Computed values

r²SCAN predicts that platinum silver antimonide (Pt7AgSb2) (#139) has a volume of 18 Å³ per atom.
HSE gives GaAl4Sb5 (Imm2) a calculated band gap of 1.6 eV. Experiment gives Al0.8Ga0.2Sb (alloy, F-43m) a band gap of 1.49 eV (300 K, cast ingot, p-type 8.6e17 to 2.8e18 cm-3, optical).
r²SCAN gives a (331) slab of lithium nickel silicide (LiNi2Si) (#225) (non-spin-polarized) a surface energy of 1.5 J/m².
r²SCAN predicts that GaAg2BS4 (#82) has a volume of 19 Å³ per atom.
r2SCAN+rVV10 predicts that bismuth scandium telluride (BiScTe2) (#166) has a volume of 33 Å³ per atom.
r²SCAN predicts that zinc beryllium telluride (ZnBeTe2) (#122) has a density of 5.38 g/cm³, an energy above competing phases of 7 meV/atom and a cohesive energy of 2.96 eV/atom.
Boltzmann equation in the hybrid HSE06, with Ga's mass set to 27 predicts that gallium aluminum oxide (GaAlO3) (#33) (temperature: 300, mass of: Ga, mass: 27.0) has a share of the lattice thermal conductivity that is tunnelling between modes at 300 K by the Boltzmann equation in HSE06, with one element's mass changed of 19.86 %, a share of the heat-carrying phonons' scattering that is by four-phonon collisions at 300 K by the Boltzmann equation in HSE06, with one element's mass changed of 10.6 %, a free path beyond which half of the heat is carried at 300 K by the Boltzmann equation in HSE06, with one element's mass changed of 22.8 nm, a lattice thermal conductivity along a at 300 K by the Boltzmann equation in HSE06, with one element's mass changed of 6.78 W/(m K), a lattice thermal conductivity along b at 300 K by the Boltzmann equation in HSE06, with one element's mass changed of 5.36 W/(m K) and a lattice thermal conductivity along c at 300 K by the Boltzmann equation in HSE06, with one element's mass changed of 5.34 W/(m K).
HSE predicts that MgHg4Te5 (I-4) has a calculated least direct gap of 0.58 eV, a density of 6.95 g/cm³ and an energy above competing phases of 7 meV/atom.
HSE gives yttrium scandium oxide (Y3ScO6) (#148) a volume of 14 Å³ per atom.
r²SCAN gives a (010) slab of tin iridium telluride (SnIrTe) (#14) a surface energy of 1.1 J/m².
r²SCAN predicts that AgTbOSe (#129) has a volume of 18 Å³ per atom.
HSE gives potassium silver iridium bromide (K2AgIrBr6) (#164) a calculated least direct gap of 2.85 eV and a calculated band gap with spin-orbit coupling of 2.71 eV.
r²SCAN gives a (010) slab of nickel platinum silicide (Ni7PtSi8) (#2) (non-spin-polarized) a surface energy of 1.9 J/m².
r²SCAN predicts that zirconium germanide (ZrGe2) (#63) has a shear modulus of 80 GPa and a Young's modulus of 194 GPa.
r²SCAN gives indium aluminum nitride (InAlN2) (#33) a lattice thermal conductivity along a at 300 K by the Boltzmann equation in r2SCAN of 49.74 W/(m K), a lattice thermal conductivity along b at 300 K by the Boltzmann equation in r2SCAN of 53.87 W/(m K), a lattice thermal conductivity along c at 300 K by the Boltzmann equation in r2SCAN of 52.56 W/(m K), a free path beyond which half of the heat is carried at 300 K by the Boltzmann equation in r2SCAN of 596.6 nm, a mean lattice thermal conductivity with one isotope of each element at 300 K by the Boltzmann equation in r2SCAN of 52.31 W/(m K) and a share of the heat-carrying phonons' scattering that is by four-phonon collisions at 300 K by the Boltzmann equation in r2SCAN of 2.9 %.
r²SCAN predicts that LuNi4P2 (P42/mnm) has a volume of 12 Å³ per atom.
HSE gives cobalt chromium oxide (CoCrO4) (#63) a free path beyond which half of the heat is carried at 300 K by the Boltzmann equation in HSE06 of 21.4 nm and a share of the heat-carrying phonons' scattering that is by four-phonon collisions at 300 K by the Boltzmann equation in HSE06 of 7.2 %.
time-dependent LDA gives zirconium niobium carbide (ZrNb3C4) (#166) a main peak of electron energy loss by TDDFT of 23.6 eV.
r2SCAN+rVV10, with independent particles gives intermetallic NaCdBi (#62) a film's extinction coefficient k at 193 nm of 1.87 and a film's refractive index n at 193 nm of 0.67.
r²SCAN predicts that Sc8As4S3 (#12) has a phonon-limited resistivity at 300 K along the best direction in r2SCAN, with any correction for spin-orbit coupling of 42.42 μΩ cm.
r²SCAN gives strontium titanium oxide (SrTi4O9) (#59) an electrons' distance to the next band at their edge of 0.02 eV, a holes' least distance to the next band, among the states near their edge of 0.00 eV, a hole mass in the lightest direction of 5.03 mₑ, a hole mass in the heaviest direction of 32.86 mₑ, a distance from the holes' edge to the other spin's of 0.00 eV and a holes' distance to the next band at their edge of 0.00 eV.
HSE predicts that La6Sn3N2 (I4/mmm) has a volume of 30 Å³ per atom.
r²SCAN gives chalcopyrite SnBeP2 a Debye mean of the sound speeds of 4.10 km/s, a highest sound speed in any direction of 6.54 km/s, a lowest sound speed in any direction of 3.17 km/s, an acoustic impedance of a polycrystal of 24.6 MRayl and a least lattice thermal conductivity at 300 K by Cahill's model of 0.91 W/(m K).
the Boltzmann equation for a metal (r2SCAN, scaled by Ziman's formula, with PBEsol's spin-orbit correction) gives hafnium zirconium nitride (HfZr3N4) (#166) a phonon-limited resistivity at 77 K by Ziman's formula in r2SCAN, with any correction for spin-orbit coupling of 1.86 μΩ cm.
r²SCAN predicts that ScAg2In (Fm-3m) has a spin polarisation of the current, negative for the minority spin of 0.00 %, a lowest plasma frequency of any direction of 4.74 eV, a highest plasma frequency of any direction of 4.74 eV, a resistivity times mean free path of 15.2 10⁻¹⁶ Ω m², a resistivity times mean free path, along the best axis of 15.2 10⁻¹⁶ Ω m² and a resistivity times mean free path, along the worst axis of 15.2 10⁻¹⁶ Ω m².
Boltzmann equation in r2SCAN, with O's mass set to 127.6 predicts that Te2O5 (#4) (temperature: 300, mass of: O, mass: 127.6) has a mean lattice thermal conductivity at 300 K by the Boltzmann equation in r2SCAN, with one element's mass changed of 3.10 W/(m K), a lattice thermal conductivity in its best direction at 300 K by the Boltzmann equation in r2SCAN, with one element's mass changed of 4.27 W/(m K), a lattice thermal conductivity in its worst direction at 300 K by the Boltzmann equation in r2SCAN, with one element's mass changed of 1.45 W/(m K), a ratio of the best direction's lattice thermal conductivity to the worst's at 300 K by the Boltzmann equation in r2SCAN, with one element's mass changed of 2.95, a mean lattice thermal conductivity with one isotope of each element at 300 K by the Boltzmann equation in r2SCAN, with one element's mass changed of 3.12 W/(m K) and a mean width of the phonons, as a share of their frequency, at 300 K by the Boltzmann equation in r2SCAN, with one element's mass changed of 1.41 %.
r2SCAN+U gives manganese iron tantalum oxide (Mn2FeTaO6) (#146) a largest atomic moment of 4.15 μB, a magnetisation of 0.51 T and a lead of parallel spins over the best other order of -114 meV per magnetic atom.
r²SCAN gives hafnium zirconium titanium phosphide (HfZrTi2P2) (#26) (remark: the magnetic order is undecided) a largest atomic moment of 0.20 μB, a magnetisation of 0.06 T, a size of the spin polarisation at Fermi level of 42 % and a lead of parallel spins over the best other order of 1 meV per magnetic atom.
r2SCAN+rVV10 gives Co3(C2O4)(SeO3)2 (C2/m) a formation energy of -1.1 eV per atom.
Boltzmann equation in r2SCAN+U predicts that FeMgGe2O6 (#15) (remark: without scattering by spins) has a ratio of the best direction's lattice thermal conductivity to the worst's at 300 K by the Boltzmann equation in r2SCAN+U of 1.63, a lattice thermal conductivity in its worst direction at 300 K by the Boltzmann equation in r2SCAN+U of 8.45 W/(m K) and a mean lattice thermal conductivity in r2SCAN+U at 300 K of 10.32 W/(m K).
HSE gives sodium niobium sulfide (NaNbS6) (#9) a calculated least direct gap of 2.58 eV.
r²SCAN predicts that intermetallic ThRhGa (#189) has a coherence length without defects in r2SCAN of 674 nm, a London penetration depth without defects in r2SCAN of 71 nm, a product of λ and the phonons' mean square energy of 79.7 meV² and a logarithmic mean energy of the phonons that couple in r2SCAN of 11.5 meV.